Calculated properties

fluorite-type BaCl₂ | HSE06 | calculated band gap 6.92 eV
Pb2TeCl2 (P-3m1) | HSE06 | calculated band gap 1.99 eV
Sr₂NbMoO₆ (I4/m) | HSE06 | calculated band gap 1.16 eV
EuMg₂F₆ (P4/mmm) | r²SCAN | calculated band gap 1.41 eV
FeSbSe (P2₁/c) | HSE06 | calculated band gap 1.17 eV
Au₂WSe₄ (I-42m) | HSE06 | calculated band gap 1.00 eV
Sc₂TeO₆ (P4₂/mnm) | r²SCAN | calculated band gap 3.10 eV
NaPrSe₂ (R-3m) | r2SCAN+rVV10 (remark: 4f levels left out) | calculated band gap 2.05 eV